[HSE06] B6NP4As (space group P3m1): cell volume per atom = 11.0 Å^3/atom
[r2SCAN] Al₈N₂P₄SbAs (space group Amm2, no. 38), -0.75% uniaxial strain along [001]: cell volume per atom = 18.5 Å^3/atom
[HSE06] V₅Cu (space group P4/mmm, no. 123): cell volume per atom = 12.9 Å^3/atom
[SevenNet-0 (machine-learned potential)] ScMnPd₄ (space group F4̄3m, no. 216): cell volume per atom = 17.3 Å^3/atom